tetragonal K2PbSnBr6 [P4/mmm], at 2 GPa by PBE+D3 → theoretical band gap 0.50 eV
TiSiO4 [P2], +3% shear strain between [100] and [001] by MACE-MPA-0 (machine-learned potential) → E(ε) − E(0) 1.152 meV per atom, shearing stress (τ) 0.766 GPa
tetragonal Pb2ZrTiO6 [P4/mmm] by DFT-PBEsol → bulk modulus B0 179 GPa [expt.: PbZr0.5Ti0.5O3 (alloy): bulk modulus 76 GPa (ceramic, sample possibly porous)]
monoclinic ordered W0.5Mo0.5Te2 [Pm], -3% biaxial strain in the (001) plane, other dimensions held by PBE+D3(BJ) (remark: doubtful) → E(ε) − E(0) 28.36 meV per atom
cubic ordered Sn0.75Si0.25C [P-43m] by PET-OMAD-S (machine-learned potential) → E_f 0.57 eV/atom
orthorhombic TaTiO4 [Cmmm] by DFT-PBE → mean atomic volume 11.5 A^3/atom
cubic TaGe [F-43m] by DFT-PBEsol → mean atomic volume 24.6 A^3/atom
scheelite-type AgTcO4, +3% uniaxial strain along [001], other dimensions held by DFT-r2SCAN → reciprocal of the direction-averaged inverse hole effective mass 2.337 m_0, E(ε) − E(0) 2.281 meV per atom, uniaxial stress σ (positive in tension) 1.698 GPa
hexagonal NiSb, +2% uniaxial strain along [0001] by MACE-MPA-0 (machine-learned potential) → lowest optical-branch frequency at the BZ center (negative for an imaginary mode) 118.6 cm⁻¹
orthorhombic TiGeSi [Fdd2] by optB88-vdW → E_f -0.33 eV/atom
rhombohedral Y2ZnP2Br2 [R3m] by DFT (LDA) → mean atomic volume 25.6 A^3/atom
orthorhombic InBN2 [Amm2] by DFT-r2SCAN (remark: doubtful: it includes the strain energy of another functional's geometry) → E_f 0.13 eV/atom
ordered W0.25Mo0.75S2, atomically thin sheet, +1.5% uniaxial strain along a shortest lattice vector by GLLB-SC → reciprocal of the direction-averaged inverse hole effective mass 2.099 m_0
tetragonal RuPd [P4/mmm] by DFT-r2SCAN → mean atomic volume 14.2 A^3/atom
Mo3Nb3CN5 [P4mm] by PET-OMat-S (machine-learned potential) → E_f -0.59 eV/atom
LaMnAsBi [I4/mmm] by DFT-PBEsol → net spin moment 0.00 μB/atom
PbGePBi [R3m] by DFT-PBE (remark: doubtful) → lattice parameter c 20.37 Å
hexagonal MoAs [P6_3/mmc] by SevenNet-l3i5 (machine-learned potential) → mean atomic volume 16.3 A^3/atom
CoNi2Si6 [I4/mmm] by SevenNet-l3i5 (machine-learned potential) → mean atomic volume 13.1 A^3/atom
tetragonal ScBa2TaO6 [P4/mmm], P4/mmm order with 67% unlike pairs by MACE-MPA-0 (machine-learned potential) → transverse elastic wave velocity in the polycrystal 3.654 km s⁻¹, θD from elastic constants 495.5 K
cubic Cu4OS [P-43m] by DFT-PBEsol (remark: doubtful) → static dielectric constant κ 10.8
orthorhombic TiTa2Si6 [C222] by DFT-PBEsol → mean atomic volume 14.1 A^3/atom
orthorhombic Al2InN3 [Immm] by DFT-PBE → D_calc 5.786 g/cc, avg. NN distance rNN 2.059 Å, a 3.018 Å, length of lattice vector b 4.371 Å, lattice parameter c 9.174 Å, mean distance d_avg of the 6 nearest atoms from the Al site 2.121 Å
orthorhombic Rh2Co4Ni [Imm2], -1.6% biaxial strain in the (100) plane by DFT-PBE → mean density of states in a window of roughly ±0.2 eV centred on EF 1.318 states/eV per atom, spin polarization near the Fermi level -32.48 %, maximum local spin moment 1.799 μ_B, E(ε) − E(0) 8.035 meV per atom, mean in-plane stress σ∥ (positive = tensile) -6.835 GPa